- clean Mo(110) surface, surface Mo atom (bonded to H and 10 Mo, and to Si of the adsorbate; 0.1 Å above the adsorbate-free surface's top heavy atom; one of 3 alike) beside reacted SiH3(NiPr2) (split into C6H16NSi (on Mo) and H (on Mo)), θ = 0.89 nm⁻²: RPBE ΔSCF on r²SCAN+rVV10 geometries (remark: its lab check passed, but had no case like this; other products may be lower) Mo 3d5/2 core-electron binding energy (CEBE) from EF on a scale anchored to one measured line 227.65 eV, EB(Mo 3d5/2) − EB(substrate Mo 3d5/2) -0.25 eV